Calculated properties

CaCuSb(0001) surface in #194 by r2SCAN => specific surface energy 0.91 J/m2
ZrPtAu(101) surface in #115 by r2SCAN => specific surface energy 1.72 J/m2
Sr2NiO4(011) surface in #62 by r2SCAN (remark: perhaps lowered by a distortion) => specific surface energy 0.77 J/m2
Zr7Ga4C5(10-10) surface in #164 by r2SCAN (remark: perhaps lowered by a distortion) => specific surface energy 1.51 J/m2
Al3IrTe6(10-10) surface in #163 by r²SCAN+rVV10 (remark: may be polar) => specific surface energy 0.35 J/m2
PbLa2Se4(100) surface in #122 by r²SCAN+rVV10 => specific surface energy 0.62 J/m2
Pt4CuBe2(103) surface in #139 by r2SCAN => specific surface energy 1.98 J/m2
Nb4C3 in C2/c, (24-1) surface by r²SCAN+rVV10 => specific surface energy 2.38 J/m2
PbSnP4N8(011) surface in #7 by r²SCAN+rVV10 => specific surface energy 1.23 J/m2
CuAlTe2 (copper aluminum telluride) in #122, (112)-oriented surface by r²SCAN+rVV10 (remark: may be polar) => specific surface energy 0.63 J/m2
TlMg24Cd7PS31(01-15) surface in #160 by r2SCAN (remark: may be polar) => specific surface energy 0.81 J/m2
MgPdTeO6(100) surface in #30 by r2SCAN => specific surface energy 1.57 J/m2
CuGe4Te4(310) surface in #215 by r2SCAN (remark: perhaps lowered by a distortion) => specific surface energy 0.12 J/m2
Sr3Sc4O9(01-15) surface in #146 by r2SCAN => specific surface energy 1.28 J/m2
NbGaGe(111) surface in #43 by r2SCAN => specific surface energy 1.59 J/m2
Ni5B3 in I4/mcm, (112) surface, no spin by r2SCAN => specific surface energy 2.32 J/m2
Na3Sc8Zr3S16(10-17) surface in #160 by PBEsol => specific surface energy 0.64 J/m2
TiTaMo4(131) surface in #65 by r2SCAN => specific surface energy 2.85 J/m2
Mg3Zn5Pt4O16(102) surface in #3 by r2SCAN (remark: may be polar) => specific surface energy 1.82 J/m2
NdB3N4 in P-62c, (10-14) surface by r2SCAN (remark: may be polar) => specific surface energy 1.67 J/m2
Zr5Si2B4N2(0001) surface in #164 by r2SCAN => specific surface energy 1.44 J/m2
Rb2BaAu4 in Immm, (001) surface by r2SCAN => specific surface energy 0.11 J/m2
CsLa3P2Se2(0001) surface in #166 by r2SCAN (remark: may be polar) => specific surface energy 0.89 J/m2
Nb2O5 (niobium(V) oxide) in #59, (110)-oriented surface by r2SCAN => specific surface energy 0.74 J/m2